| crystal | symmetry | case | functional | remark | result | measured |
|---|---|---|---|---|---|---|
| zinc-blende GaP | F-43m | Ge substituting for Ga, 1 in 16 | WC | - | computed maximum bandgap in the neighbourhood of the Fermi energy 0.982 eV; computed occupied-unoccupied gap 0.000 eV | undoped GaP (sphalerite, F-43m): band gap 2.24 eV (298 K) |
| corundum-type Ti₂O₃ | - | (0001) slab, 4.7 Å thick | PBE | - | surface energy 1.04 J/m2 | - |
| milotaite (PdSbSe) | - | (001) slab, 9.5 Å thick | r2SCAN+rVV10 | - | D(E) averaged from about 0.2 eV below to about 0.2 eV above EF 0.405 states/eV per atom | - |
| PbSnSeTe | R3m | (11-20) surface, 6.6 Å film | r2SCAN | doubtful: it includes the strain energy of another functional's geometry | surface energy 0.40 J/m2 | - |
| ordered Zr₀.₅Ti₀.₅O₂ | Pmma | (100) slab, 9.7 Å thick | PBE | doubtful: it includes the strain energy of another functional's geometry | surface energy 0.71 J/m2 | - |
| TlKCl₂ | P3̄m1 | (101̄0) slab, 3.7 Å thick | PBEsol | - | surface energy 0.17 J/m2 | - |
| ordered WSe₁.₅Te₀.₅ | Pmn2₁ | point defect I_Se (site 1 of 3), x_I = 8.33% | PBE+D3(BJ) | - | unit-cell parameter a 3.338 angstrom; lattice parameter b 13.23 angstrom; lattice constant c 5.769 angstrom; mean dopant-site bond length (CN = 3) 2.797 angstrom; volume change per atom 1.319 % | - |
| Pt₂TiS₂Se₄ | Cm | atomically thin sheet, 1 layer thick | rev-vdW-DF2 | doubtful: it includes the strain energy of another functional's geometry | ΔEf -0.58 eV per atom | - |
| HfSi2N4 | Cc | - | PBE | - | cell volume per atom 10.9 Å³ per atom | - |
| ordered CsBr₀.₂₅Cl₀.₇₅ | Im3̄m | - | PBEsol | - | average high-frequency dielectric constant 3.023; long-wavelength index of refraction (isotropic average) 1.739; optical anisotropy Δn (ne − no) 0.000 | - |
| CsCl-type AuCs | Pm3̄m | (110) slab, 15.5 Å thick | PBE | - | surface energy 0.13 J/m2 | - |
| Nb₂TaN₃ | Amm2 | point defect S_N (next to 2 Nb and 4 Ta), x_S = 6.67% | PBEsol | - | unit-cell parameter a 2.887 angstrom; lattice parameter b 2.961 angstrom; lattice constant c 15.38 angstrom; mean dopant-site bond length (CN = 6) 2.337 angstrom; volume change per atom 2.853 % | - |